Calculated properties

Formula & Space group & Functional & Result & lab value \\
\hline
Ca2ScSbO6 & P21/c & PBE & D_calc 4.55 g/cm3; ΔE vs. competing phases -46 meV atom⁻¹; atomisation energy per atom 5.62 eV per atom & - \\
tetragonal Cr3S4 & I41/amd, No. 141 & r2SCAN & D_calc 3.77 g/cm3; ΔE vs. competing phases 16 meV atom⁻¹; atomisation energy per atom 4.18 eV per atom; DOS(EF) 0.12 per eV per atom & Cr3S4 (brezinaite, C2/m): density 4.12 g/cm³ (X-ray density) \\